{"compound": "a-InGaZnO (In:Ga:Zn = 1:4:1)", "system": "O atom (bonded to 2 Ga and 1 Zn; 2.83 Å from the defect) at an O vacancy holding one H (charge +1; as H on metal; the missing O was bonded to 1 In and 2 Ga; nearest metals Ga at 1.9 Å, In at 2.5 Å, Ga at 2.9 Å, Ga at 2.9 Å and Ga at 3.3 Å)", "method": "r²SCAN", "remark": "not checked against measurements; a learned potential made the glass; without the cell's charged background, about 0.2 eV higher per unit of positive charge; with the core hole its sign may differ", "initial-state O 1s core-level binding energy shift relative to the O average in the defect-free film [eV]": 0.26, "initial-state O 1s core-level binding energy shift relative to the same atom in the defect-free structure [eV]": 0.03}
{"compound": "AlH(CH3)2Br* + TiBr3* ⟶ Ti(CH3)Br3* + AlH(CH3)Br* step at the Al-terminated γ-TiAl (110) slab", "method": "harmonic transition-state theory on RPBE//rev-vdW-DF2", "remark": "may include the slab's own magnetism; the path may rise further; the barrier may be far too high, as the path may not begin at the reactant's lowest pose; only an estimate, as no saddle converged", "lg(k_rev/s⁻¹) at 300 °C, site-normalised, unit coverages": 2.7}
{"compound": "aqueous oxidation of the Si-Si bond of Si(OSiH3)(SiH3)(OH)-SiH3 (a cluster model of silicon with oxygen) by HO2⁻", "system": "3 additional explicit water molecules, 1 M etchant, stepwise oxidation", "method": "LC-ωPBE-D3(BJ)/SMD//B3LYP-D4", "remark": "this method missed its lab check; the change with temperature is unreliable", "log₁₀(k_TST/s⁻¹) per bond (80 °C, [etchant] = 1 M)": 4.9}
{"compound": "a-InGaZnO (In:Ga:Zn = 10:1:1)", "system": "In atom (neighbours O at 2.06, 2.12, 2.21, 2.24, 2.24 and 2.63 Å; nearest metal In at 3.23 Å; 2.68 Å from the defect) at interstitial H (charge +1; as a hydroxyl; nearest metals In at 2.7 Å, In at 2.7 Å, In at 2.8 Å, In at 2.8 Å and In at 2.9 Å)", "method": "r²SCAN", "remark": "such values missed their lab check, which had only other elements; a learned potential made the glass", "¹¹⁵In quadrupolar coupling constant C_Q [MHz]": -220, "η (EFG)": 0.69}
{"compound": "tetragonal LaCu2Si2 (lanthanum copper silicide)", "space_group": "I4/mmm, #139", "system": "r2SCAN-relaxed structure", "method": "LAK + Boltzmann transport with a constant relaxation time", "remark": "the same calculation in r2SCAN missed its lab check on Hall coefficients for a constant mean free path", "295 K ordinary Hall coeff. (low field, B along a, − for electrons, + for holes) [×10⁻¹⁰ m³/C]": 3.16, "RH (ordinary, B → 0, B ∥ c, T = 295 K, negative if electron-like) [×10⁻¹⁰ m³/C]": 1.08, "directional mean of the ordinary Hall coefficient for ωcτ ≪ 1 at 295 K (RH < 0 for electrons) [×10⁻¹⁰ m³/C]": 2.47}
{"compound": "transition state of the gas-phase reaction HfCpCl3 + SiF(OH)(OSiH3)2 → Hf(OSiF(OSiH3)2)CpCl2 + HCl", "system": "singlet path; second reactant: a molecular model of a silanol beside a fluoride; surface modeled: silica", "method": "ωB97X-D3(BJ)", "magnitude of the imaginary vibrational frequency [cm^-1]": 325, "net charge of the first reactant fragment from Hirshfeld population analysis [e]": 0.18}
{"compound": "amorphous In-Ga-Zn oxide (In:Ga:Zn = 3:1:1)", "system": "O atom (bonded to 3 In and 1 Zn; 3.40 Å from the defect) at interstitial H (charge +1; as a hydroxyl; nearest metals In at 2.6 Å, In at 2.6 Å, In at 3.0 Å, Ga at 3.2 Å and In at 3.8 Å)", "method": "HSE06 on r²SCAN geometries", "remark": "such values missed their lab check; a learned potential made the glass", "C_Q (e²qQ/h) of ¹⁷O [MHz]": 3.77}
{"compound": "aqueous-phase reaction between Si(OH)2(NH2)2 and H3PO4 giving Si(OH)2(NH2)(OP(O)(OH)2) and NH3", "system": "1 mol dm⁻³ in pure water, undissociated forms, no explicit solvent", "method": "r²SCAN-D4/SMD//B3LYP-D4", "remark": "checked against only a few measurements", "reaction free energy at 25 °C [kJ mol⁻¹]": -59.4}
{"compound": "Ba4Bi3", "space_group": "I-43d", "system": "r2SCAN structure", "method": "LAK + Boltzmann transport with a constant relaxation time", "remark": "the same calculation in r2SCAN missed its lab check on Hall coefficients for a constant mean free path; without dispersion, so weakly bound layers or chains may lie too far apart", "ordinary low-field Hall coefficient RH at 295 K (negative for electrons) [×10⁻¹⁰ m³/C]": 49.5}
{"compound": "tetragonal (P42/nmc) HfO2 with In on 6.25% of the cation sites and Nb on 6.25% of the cation sites", "system": "stress-free, one quasi-random Hf28In2Nb2O64 cell", "method": "HSE06", "remark": "not checked against measurements; the tetragonal cell is distorted, and is tetragonal only on average", "calculated band-gap energy (counting any defect levels) [eV]": 4.82}
{"compound": "zinc-blende boron monophosphide", "system": "point defect Cr_{B}, charge state +1, 2 unpaired electrons, free-carrier scattering neglected", "method": "r²SCAN + T-matrix and Boltzmann transport", "remark": "this method missed its lab check on dopants that give free carriers; leaves out scattering by the defect's spin or reorientation", "number density of defects degrading the 300 K lattice thermal conductivity by 10% [cm⁻³]": 1.3e+18, "number density of defects degrading the 300 K lattice thermal conductivity by 50% [cm⁻³]": 2.9e+19}
{"compound": "Mo(C6H6)2 adsorbed on the Mo (321) facet", "method": "RPBE//rev-vdW-DF2", "remark": "the same calculation in rev-vdW-DF2 missed its lab check", "surface binding energy of the adsorbate, Eb (negative if bound) [eV]": -2.11, "formation energy E_f with respect to solid molybdenum and gaseous CH4 and H2 [eV]": 13.74}
{"compound": "gas-phase reaction [InMe2(OtBu)]2 → 2 InMe2(OtBu)", "method": "ωB97M(2)//PBE0-D3(BJ)", "remark": "not checked against measurements", "298 K dissociation enthalpy [kJ mol⁻¹]": 222.2}
{"compound": "Σ29 (730)[001] symmetric tilt grain boundary in rock-salt TiN", "method": "LAK + Landauer transport", "remark": "the same calculation in r2SCAN missed its lab check on pure metals' clean boundaries", "area-specific resistance [fΩ m²]": 1.69, "mean electron reflection probability [%]": 67.2, "G/A (Landauer) [×10¹⁵ S/m²]": 0.3981}
{"compound": "bare (0001) face of ruthenium", "system": "reaction Ru(EtCp)(dmpd) → C14H19Ru* + H* (by C-H scission; Ru(EtCp)(dmpd) = (2,4-dimethylpentadienyl)(ethylcyclopentadienyl)ruthenium) at a full inhibitor layer of acetylacetone (enol) (bound by Hacac → C5H7O2* + ½ H2; 2.5 per nm²), slab cell with a surface area of 1.57 nm²", "method": "optB88-vdW//r²SCAN+rVV10", "remark": "not checked against measurements; the inhibitors move aside, over an unknown barrier", "energy of the transition state with respect to the separated reactants [eV]": 0.54, "ETS − EIS, with the adsorbed state as initial state (IS) [eV]": 1.71, "ΔETS = ETS(with inhibitor) − ETS(without inhibitor), best site on each surface [eV]": 1.59, "reaction energy with the products still adsorbed, referenced to the separated reactants [eV]": 0.10}
{"compound": "trigonal Pt2Ga3 intermetallic", "space_group": "P-3m1, #164", "system": "r2SCAN-relaxed structure", "method": "LAK + Boltzmann transport with a constant relaxation time", "remark": "the same calculation in r2SCAN missed its lab check on Hall coefficients for a constant mean free path", "295 K ordinary Hall coeff. (low field, B along a, − for electrons, + for holes) [×10⁻¹⁰ m³/C]": 4.58, "RH (ordinary, B → 0, B ∥ c, T = 295 K, negative if electron-like) [×10⁻¹⁰ m³/C]": 4.88, "directional mean of the ordinary Hall coefficient for ωcτ ≪ 1 at 295 K (RH < 0 for electrons) [×10⁻¹⁰ m³/C]": 4.68}